Simulation summary

r2SCAN+rVV10 gives ordered Hf$_{1.5}$Zr$_{1.5}$Fe$_{4}$In (Cm, #8) (remark: doubtful: it includes the strain energy of another functional's geometry) an enthalpy of mixing ΔH$_{mix}$ from the R-3m end members Hf$_{3}$Fe$_{4}$In and Zr$_{3}$Fe$_{4}$In of -6.336 meV atom⁻¹.